We ran PBEsol on InVSe2 in P-6m2 and found that its volume is 21 Å³/atom.
When Th2NAsO in P3m1 (+1.5% biaxial strain parallel to (0001)) is calculated with r2SCAN, the volume is 20 Å³/atom.
We ran SCAN+rVV10 on BiInS3 in Cmc21 and found that its volume is 27 Å³/atom.
We ran SevenNet-0 (machine-learned potential) on cadmium orthosilicate in Pbam and found that its volume is 11 Å³/atom.
When LaNiAgGa in R3m is calculated with HSE06, the volume is 21 Å³/atom.
We ran SevenNet-l3i5 (machine-learned potential) on Zr5TiSn2 in I4/mmm and found that its volume is 22 Å³/atom.
When Al4NPAs2 in P-42m is calculated with r2SCAN, the volume is 18 Å³/atom.
When Ni5Al in Cmmm is calculated with MACE-MPA-0 (machine-learned potential), the volume is 11 Å³/atom.
We ran SCAN on MgRuIn in Pmmm and found that its volume is 20 Å³/atom.
We ran LDA on Be3Cu5S6Se2 in P3m1 and found that its volume is 16 Å³/atom.
When CaHfN2 in R-3m is calculated with LDA, the volume is 12 Å³/atom.
We ran SevenNet-l3i5 (machine-learned potential) on Sc2ZnGeO6 in R3 and found that its volume is 12 Å³/atom.